First-principles data

Crystal & Space group & System & Theory & Remark & Result \\
\hline
melt-quenched amorphous InGaZnO$_{4}$ (quench rate 270 K/ps) & - & Zn atom (bonded to 4 O; 2.85 Å from the defect) at an O vacancy holding one H (charge +1; as H on metal; the missing O was bonded to 2 In and 1 Ga; nearest metals Ga at 1.9 Å, In at 2.3 Å, In at 2.6 Å, Zn at 2.8 Å and In at 3.1 Å) & HSE06 on r2SCAN geometries & such values missed their lab check; a learned potential made the glass & ⁶⁷Zn NMR quadrupolar coupling parameter C_Q 24.4 MHz \\
gas-phase reaction TiEtCl3 → TiHCl3 + C2H4 & - & - & r2SCAN-D4//PBE0-D3(BJ) & not checked against measurements & ΔrH(298 K) 161.0 kJ mol⁻¹ \\
elementary step SiCl$_{2}$N(CH$_{3}$)$_{2}$* → N(CH$_{3}$)$_{2}$* + SiCl$_{2}$* on Ni-terminated δ-phase Ni$_{2}$Si(100) (b < a < c setting) & - & - & harmonic transition-state theory on optB88-vdW//rev-vdW-DF2 & the same calculation in rev-vdW-DF2 missed its lab check on barriers & decadic logarithm of the forward rate coefficient in s⁻¹ at 200 °C 0.6; decadic logarithm of the forward rate coefficient in s⁻¹ at 300 °C 2.8; decadic logarithm of the forward rate coefficient in s⁻¹ at 400 °C 4.4; base-10 logarithm of the per-site reverse rate constant in s⁻¹ at 300 °C and unit coverages 6.4 \\
[Au(C$_{2}$H$_{7}$NO)(H$_{2}$O)$_{3}$]3+ in water & - & square planar, singlet, ligand bound by 1 amine N, protonated at alcohol O; ligand, in any protonation state: ethanolamine & B3LYP-D4/C-PCM with 12 explicit outer waters & - & Au–N(ligand amine) distance (mean) 2.031 Å; average gold–water bond length 2.021 Å; number of solute–outer water hydrogen bonds with the solute as donor 8; number of H-bonds accepted by the solute from the outer waters 0.00 \\
a-SiO$_{2}$ with an OH site density of 4.1 sites/nm² & - & reaction O-H* + MoCl5 → O-MoCl4* + HCl, 1.45 nm² slab cell, gas phase at 10 Pa & transition-state theory on r2SCAN+rVV10 & not checked against measurements; one patch of a glass that a learned potential made; the slab has a lower form & Arrhenius activation energy for desorption of the gaseous product at 250 °C 0.25 eV; log10 of the prefactor of desorption of the gaseous product in s⁻¹ at 250 °C 14.5; log10 of the first-order rate constant for desorption of the gaseous product in s⁻¹ at 250 °C 12.1 \\
NiAl(110) (clean surface) & - & N atom (bonded to N and C, and to Al of the surface) of intact adsorbed benzotriazole, 1.08 nm⁻² coverage & PBEsol ΔSCF on r2SCAN+rVV10 geometries & its lab check passed, but had no case like this & N 1s binding energy (referenced to the Fermi level, calibrated to one measured line) 399.67 eV \\
Ge-O bond breaking by HBr(aq) in GeO$_{2}$ modeled as a Ge(OH)$_{3}$-OGe(OH)$_{3}$ cluster & - & microsolvated by 3 additional H2O, c(preassociated etchant) = 1 mol/L, associative path & ωB97M-V/SMD//B3LYP-D4 & this method missed its lab check; the change with temperature is unreliable & free energy of activation ΔG$_{act}$ (80 °C, max. rise from reactants or any prior minimum) 47.1 kJ mol⁻¹; decadic logarithm of the Eyring–Polanyi rate per bond in s⁻¹ at 80 °C with the pre-formed etchant complex at 1 mol dm⁻³ 5.9 \\
the reaction Ti(CH3CH(CH3)O)2* → Ti(CH3CH(CH3)O)(CH3C(CH3)O)* + H* on Si-terminated C49-TiSi2(021) (axes a < c < b) & - & - & harmonic transition-state theory on optB88-vdW//rev-vdW-DF2 & the same calculation in rev-vdW-DF2 missed its lab check on barriers; the surface itself rearranges; the barrier may be too low, as DFT didn't follow the whole path; the saddle is mainly another motion than the bond's breaking & decadic logarithm of the forward rate coefficient in s⁻¹ at 200 °C 0.3; decadic logarithm of the forward rate coefficient in s⁻¹ at 300 °C 2.4; decadic logarithm of the forward rate coefficient in s⁻¹ at 400 °C 3.9; base-10 logarithm of the per-site reverse rate constant in s⁻¹ at 300 °C and unit coverages -0.5 \\
OSG (SiCOH) with one methyl group per three Si atoms (modeled as Si$_{30}$C$_{10}$O$_{55}$H$_{30}$) & - & reaction Si-CH3 + HCl → Si-Cl + CH4 of one molecule with one Si-CH3 bond, at a typical Si–C linkage of 1.83 Å, target Si bonded to 3 O and 1 C, leaving C to 3 H and 1 Si, with Si–C–X angles of 109°, 111° and 112° & r2SCAN on r2SCAN+rVV10 geometries & the same calculation in r2SCAN+rVV10 missed its lab check on reaction energies; the glass is a bond-switching model & ΔE$_{rxn}$ (vs. free molecule + empty glass, by-product removed to the gas phase, negative = favourable) -1.02 eV \\
Nb on Mo's site beside N on S's site in free-standing monolayer 2H-MoS2 & - & - & HSE & not checked against measurements & E$_{b}$ for neutral pair from neutral constituents (energy cost of separating the pair) 0.42 eV \\
monoclinic hafnium oxide & P2$_{1}$/c & Ir$_\text{i}$, M$_{tot}$ = 1 μ_B at q = +4, M$_{tot}$ = 0 μ_B at q = +3 & DD-r2SCAN & an unsure charge correction; such values missed their lab check & luminescence band width at 0 K for capture of an electron by the defect with charge +4 0.51 eV \\
Co_Hf defect in a free-standing 1T-HfS$_{2}$ monolayer & - & - & r2SCAN+rVV10 + spin-orbit coupling & such values missed their lab check & (2+/+) CTL above the VBM -0.53 eV; (2+/+) CTL below the CBM 2.09 eV; CTL (+2/+1) w.r.t. vacuum -7.17 eV; (+/0) CTL above the VBM -0.40 eV; (+/0) CTL below the CBM 1.96 eV; CTL (+1/0) w.r.t. vacuum -7.04 eV \\